Computed values

amorphous Al2O3 surface with F at an areal density of 7.2 atoms/nm², N atom (bonded to 2 H and N, and to Al of the surface) of intact adsorbed N2H4, coverage 0.90 × 10¹⁴ cm⁻² by HSE06 ΔSCF on r2SCAN+rVV10 geometries (remark: its lab check passed, but had no case like this; one small patch, and a learned potential made the glass; the surface is metastable, as it has a lower form) => N 1s XPS binding energy referred to the vacuum level of the surface before adsorption and calibrated to a single measured peak 408.41 eV
uncovered (111) face of rhodium, N atom (in C2H6N; bonded to 2 C, and to 2 Rh of the surface) of reacted Sn(NMe2)4 (split into C6H18N3Sn (on Rh) and C2H6N (on Rh)), coverage 1.01 × 10¹⁴ cm⁻² by r2SCAN ΔSCF on r2SCAN+rVV10 geometries (remark: its lab check passed, but had no case like this; other products may be lower) => N 1s binding energy (referenced to the Fermi level, calibrated to one measured line) 398.43 eV